Compound & Case & Functional & Result \\
\hline
gas-phase reaction Si(OCH3)3(CH2CH2CH3) + SiCl(OSiH3)3 → SiCl(OCH3)2(CH2CH2CH3) + Si(OCH3)(OSiH3)3 & second reactant: a molecular model of a chloride; surface modeled: silica & ωB97X-D3(BJ) & Si-O distance (reacting bond in the first reactant) 1.64 Å; Si-O Mayer bond order (reacting bond in the first reactant) 1.21; Hirshfeld charge on the Si in the first reactant 0.51 e; Si-Cl distance (reacting bond in the second reactant) 2.06 Å; Si-Cl Mayer bond order (reacting bond in the second reactant) 1.12; Hirshfeld charge on the Si at the reaction site in the second reactant 0.57 e \\
TS-2 of aqueous H$_2$O$_2$ attack, O–O bond preserved, cleaving the Si–O bond in SiF$_3$-OSi(OH)$_3$, a SiO$_2$ cluster model & 3 further explicit waters, etchant at 1 mol/L, associative path; at this point: Si-O forms & B3LYP-D4/C-PCM & Si-O distance (bond to the leaving group) 1.683 Å; magnitude of the imaginary frequency 40 cm-1; Si-O distance (forming bond) 2.549 Å; angle between the forming bond and the bond to the leaving group 81 degrees \\